We ran r2SCAN on HSE06 geometries on the Mg_{Ti}–H_{i} center in anatase (titania) (charge 0, spin 1/2, about Cs symmetry, nucleus: Ti with 6 O at 1.84 to 2.06 Å, 2.06 Å from the atom with the most spin, the lower in isotropic coupling's size of 2 such) (remark: this charge is never the stable one) and found that its quadrupole coupling eQVzz/h of ⁴⁷Ti is 16.1 MHz and its net spin on the atom (in its Voronoi cell) is -0.025 electrons.